PBEsol gives the (010) surface of orthorhombic NiGe (space group Pnma) (5.1 Å film) an electron work function of 4.56 eV.